Calculations on Nb4Pd5 [I4/mmm] with r2SCAN meta-GGA yield a magnetic moment per atom of 0.00 μB per atom.
Calculations on BaPd2S4 [P21/m] with r²SCANh yield an electronic dielectric constant of 8.03, a frequency of the softest optical mode at the Brillouin-zone center of 59 cm-1 and a highest optical phonon frequency for q → 0 including the nonanalytic term of 495 cm-1.
With r2SCAN meta-GGA, we obtain for the (111) Fe5Pd7 surface [P4/mmm] a WF of 4.34 eV.
Calculations on ordered InSe0.75S0.25 [P63mc] with r2SCAN meta-GGA yield a magnetic moment per atom of 0.00 μB per atom.
With G0W0 from r²SCAN, we obtain for tetragonal Ta5Si3 an excited-electron lifetime at 2 eV from one-shot GW of 9.3 fs, a G₀W₀ IMFP for 2 eV electrons of 3.0 nm, a G₀W₀ IMFP for 5 eV electrons of 0.6 nm, a G0W0 hole lifetime at 2 eV of 7.0 fs and a G0W0 hole inelastic mean free path at 2 eV of 1.2 nm.
With r2SCAN meta-GGA, we obtain for the (112) surface of SmAuSb2 [P4/nmm] a surface formation energy of 0.69 J m⁻².
Calculations on Cd2P2O7 [P-1] with r²SCAN+rVV10 yield a ρ of 5.06 g/cm³, a formation energy with respect to competing phases of -38 meV/atom and an atomisation energy per atom of 4.87 eV atom⁻¹. As measured, it has a density of 4.97 g/cm³.
With HSE06, intrinsic part, bands filled at 300 K, we obtain for Pd4ZnAl3 [R3] an intrinsic spin Hall conductivity calculated with HSE06 of 344 ħ/e S/cm and a σSH (HSE06, spin ∥ spin current) of 157 ħ/e S/cm.
Calculations on ScMgIn [P63/mmc] with r²SCAN+rVV10 yield an elastic shear modulus of 41 GPa and a modulus of elasticity in tension of 100 GPa.
With r²SCAN+rVV10, we obtain for BaPd2Sn [Pmmn] a ρ of 7.64 g/cm³, a formation energy with respect to competing phases of -18 meV/atom, an atomisation energy per atom of 4.37 eV atom⁻¹ and a total DOS at the Fermi energy of 0.63 per eV per atom.
Calculations on Fe5Co6Ge [Immm] with r2SCAN meta-GGA yield a ρ of 8.46 g/cm³, a formation energy with respect to competing phases of 5 meV/atom, an atomisation energy per atom of 4.84 eV atom⁻¹ and a total DOS at the Fermi energy of 0.26 per eV per atom.
With r²SCAN+rVV10, we obtain for CdGaON [Pca21] a ρ of 6.62 g/cm³, a formation energy with respect to competing phases of 49 meV/atom and an atomisation energy per atom of 3.98 eV atom⁻¹.